Calculated properties

Q: What does SCAN+rVV10 give for Mn substituting for Si in CdSiP2 (I-42d) (1 in 10) (remark: doubtful: it includes the strain energy of another functional's geometry)?
A: The energy of substitution is 1.18 eV.

Task: estimate the HSE06 result for Br2Cl4CsLiTe (C2, #5).
Answer: volume 35.5 A^3/atom

Q: What does MACE-MPA-0 (machine-learned potential) give for a neutral interstitial N atom in InMg14Sn (P4/mmm, #123) (32-atom supercell, elemental reference states)?
A: The formation energy E_f is -1.47 eV.

Q: What does HISS give for CuAlSeTe (Cc)?
A: The conduction-band effective mass is 0.16 m₀.